First-principles data

Crystal, Space group, Theory, Result
Co₂O₇Pt₂, No. 227, r²SCAN+U, N_3d(EF) of Co in states/(eV·Co atom) 0.12; N_5d(EF) of Pt in states/(eV·Pt atom) 0.55; N_2p(EF) of O in states/(eV·O atom) 0.35
GaIrNiV, No. 119, r2SCAN, N_3d(EF) of V in states/(eV·V atom) 0.54; N_3d(EF) of Ni in states/(eV·Ni atom) 0.24; N_5d(EF) of Ir in states/(eV·Ir atom) 0.20; N_4s(EF) of Ga in states/(eV·Ga atom) 0.009; N_4p(EF) of Ga in states/(eV·Ga atom) 0.092